When TiMoN₂ (P3̄m1, #164) is calculated with LDA (remark: doubtful), the density of states within about 0.2 eV of the Fermi level is 0.263 states/eV per atom.
We ran r2SCAN+rVV10 on ZrPdSe₄ (P2/m, #10) (-1.2% uniaxial strain along [001]) and found that its density of states within about 0.2 eV of the Fermi level is 0.238 states/eV per atom.
When a two-dimensional structure of ZrTiSb₂Br₂ is calculated with PBE (remark: doubtful), the density of states within about 0.2 eV of the Fermi level is 0.650 states/eV per atom.
When B2 YCu is calculated with r²SCAN, the density of states within about 0.2 eV of the Fermi level is 0.555 states/eV per atom and the mean Fermi velocity is 6.258 10⁵ m/s.
We ran PBE on Ti₂MnCo (P4/mmm, #123) and found that its density of states within about 0.2 eV of the Fermi level is 0.453 states/eV per atom and its mean Fermi velocity is 2.606 10⁵ m/s.
We ran r²SCAN on Pb₃C₂Ge (I4̄m2, #119) (remark: doubtful) and found that its density of states within about 0.2 eV of the Fermi level is 0.229 states/eV per atom.
When C15 RbBi₂ (on the lattice of CsBi2) is calculated with PBEsol (remark: doubtful), the density of states within about 0.2 eV of the Fermi level is 0.657 states/eV per atom.
We ran MS2 on NiFe (R-3m) and found that its density of states within about 0.2 eV of the Fermi level is 0.868 states/eV per atom, its mean Fermi velocity is 3.741 10⁵ m/s, its spin polarisation near the Fermi level is -65.24 % and its largest spin moment on one atom is 2.670 μB. Measurements on Fe0.5Ni0.5 (alloy, Fm-3m) find an ordered moment of 2.6 μB (for Fe, neutron diffraction and magnetometry).
When Pt₄GeSi₃ (Pm, #6) (+2.4% biaxial strain in the (100) plane) is calculated with LDA, the density of states within about 0.2 eV of the Fermi level is 0.285 states/eV per atom.
When AlAg (P4/mmm, #123) is calculated with PBEsol, the density of states within about 0.2 eV of the Fermi level is 0.367 states/eV per atom.
When LaHg₂ (P6/mmm, #191) (-2% biaxial strain in the (0001) plane) is calculated with AM05, the density of states within about 0.2 eV of the Fermi level is 0.835 states/eV per atom, the mean Fermi velocity is 4.557 10⁵ m/s and the mean in-plane stress, positive in tension is -4.431 GPa.
When Mo4IrPt2Ag (Pmm2) (+1.5% biaxial strain in the (001) plane) is calculated with LDA, the density of states within about 0.2 eV of the Fermi level is 0.733 states/eV per atom, the energy relative to the unstrained cell is 12.31 meV/atom and the mean in-plane stress, positive in tension is 8.491 GPa.
We ran AM05 on NaCl-type YSb and found that its density of states within about 0.2 eV of the Fermi level is 0.149 states/eV per atom.
When HfNiGe2Si2 (F222) (at 4.5 GPa) is calculated with PBEsol, the density of states within about 0.2 eV of the Fermi level is 0.553 states/eV per atom.
We ran PBE on GeInSbS₄ (I4̄m2, #119) and found that its density of states within about 0.2 eV of the Fermi level is 0.136 states/eV per atom.
When MoRu (P6̄m2, #187) is calculated with r²SCAN, the density of states within about 0.2 eV of the Fermi level is 0.844 states/eV per atom and the mean Fermi velocity is 5.292 10⁵ m/s.